First-principles data

Cu5SnO4(BO3)2 (space group P21/c) by r²SCAN+U (remark: the magnetic order is undecided) => maximum local magnetic moment 0.71 Bohr magnetons, volume magnetization μ0M 0.06 T, energy advantage of parallel spin alignment over the best alternative arrangement -9 meV per magnetic atom
Mn3TeO6 (space group R-3) by r²SCANh => maximum local magnetic moment 4.18 Bohr magnetons, volume magnetization μ0M 0.00 T, energy advantage of parallel spin alignment over the best alternative arrangement -18 meV per magnetic atom
Nd3MnBi5 (space group P63/mcm) by r²SCAN+rVV10 (remark: 4f moments left out) => maximum local magnetic moment 4.16 Bohr magnetons, volume magnetization μ0M 0.17 T, abs((N_↑ − N_↓)/(N_↑ + N_↓)) at EF 30 %, energy advantage of parallel spin alignment over the best alternative arrangement 40 meV per magnetic atom
SrCaYRuO6 (space group Pc) by DFT-r2SCAN => maximum local magnetic moment 1.60 Bohr magnetons, volume magnetization μ0M 0.00 T, energy advantage of parallel spin alignment over the best alternative arrangement -29 meV per magnetic atom
Sc3ZrO (space group R3m) by DFT-r2SCAN (remark: the magnetic order is undecided) => maximum local magnetic moment 0.33 Bohr magnetons, volume magnetization μ0M 0.00 T, abs((N_↑ − N_↓)/(N_↑ + N_↓)) at EF 0.00 %, energy advantage of parallel spin alignment over the best alternative arrangement -3 meV per magnetic atom
Y3VO6 (space group Cmc21) by r²SCAN+U (remark: the magnetic order is undecided) => maximum local magnetic moment 1.45 Bohr magnetons, volume magnetization μ0M 0.17 T, energy advantage of parallel spin alignment over the best alternative arrangement 0.0 meV per magnetic atom
CePtZn (space group Pnma) by r²SCAN+rVV10 (remark: the magnetic order is undecided) => maximum local magnetic moment 0.86 Bohr magnetons, volume magnetization μ0M 0.19 T, abs((N_↑ − N_↓)/(N_↑ + N_↓)) at EF 55 %, energy advantage of parallel spin alignment over the best alternative arrangement 0.0 meV per magnetic atom
Nd2CoPtO6 (space group P21/c) by r²SCAN+U (remark: 4f moments left out) => maximum local magnetic moment 2.55 Bohr magnetons, volume magnetization μ0M 0.00 T, energy advantage of parallel spin alignment over the best alternative arrangement -1 meV per magnetic atom
Mg3TcN4 (space group P2/c) by DFT-r2SCAN => maximum local magnetic moment 0.63 Bohr magnetons, volume magnetization μ0M 0.14 T, abs((N_↑ − N_↓)/(N_↑ + N_↓)) at EF 100 %, energy advantage of parallel spin alignment over the best alternative arrangement 16 meV per magnetic atom
Ba2W2N5 (space group C2/m) by DFT-HSE06 => maximum local magnetic moment 0.12 Bohr magnetons, volume magnetization μ0M 0.00 T
SrLaZnRuO6 (space group F-43m) by DFT-r2SCAN => maximum local magnetic moment 1.55 Bohr magnetons, volume magnetization μ0M 0.00 T, energy advantage of parallel spin alignment over the best alternative arrangement -40 meV per magnetic atom
Eu3Si6O9N4 (space group P3) by DFT-r2SCAN (remark: the magnetic order is undecided) => maximum local magnetic moment 6.81 Bohr magnetons, volume magnetization μ0M 0.86 T, energy advantage of parallel spin alignment over the best alternative arrangement 0.0 meV per magnetic atom